Calculated properties

CoB (space group P63/mmc)
functional: HSE06 hybrid DFT
density of states N(E) averaged over approximately E_F ± 0.2 eV: 0.115 states/eV per atom

Fe2Co (space group P-3m1), -3% biaxial strain in the (0001) plane
functional: r²SCAN+rVV10
net magnetic moment μ: 2.38 μ_B/atom

tetragonal Ru2Cu3 (space group I4/mmm, no. 139)
functional: DFT (PBEsol)
lowest Γ-point phonon frequency excluding acoustic modes (imaginary reported as negative): 91.79 cm^-1
phonon contribution to the basal-plane electrical resistivity at 300 K: 15.63 μΩ cm
e-ph resistivity at 300 K (I ∥ c): 69.89 μΩ cm
λ: 0.797
electron mean free path λ (300 K): 3.255 nm

tetragonal Pd8Ga (space group I4/mmm, no. 139)
functional: optPBE-vdW
average volume per atom: 15.3 Å^3/atom

GaAl4Sb5 (space group I-4m2)
functional: MACE-MPA-0 (machine-learned potential)
E_f: -0.17 eV/atom

HfZr3Pt2 (space group P4mm)
functional: HSE06 hybrid DFT
average volume per atom: 19.7 Å^3/atom

HfO2 (space group Pca21), +0.5% uniaxial strain along [100]
functional: r2SCAN meta-GGA
lowest Γ-point phonon frequency excluding acoustic modes (imaginary reported as negative): 121.4 cm^-1
average lattice thermal conductivity at 300 K: 10.70 W/m-K
isotopically pure lattice thermal conductivity κ_pure at 300 K, averaged over x, y and z: 10.73 W/m-K
expt.: unstrained HfO2 (phase not stated): thermal conductivity 1.73 W/(m K) (ceramic, density 9.0 g/cm3)

rhombohedral Cd4SSeTe2 (space group R3m, no. 160)
functional: HSE06 hybrid DFT
calculated smallest direct gap: 0.914 eV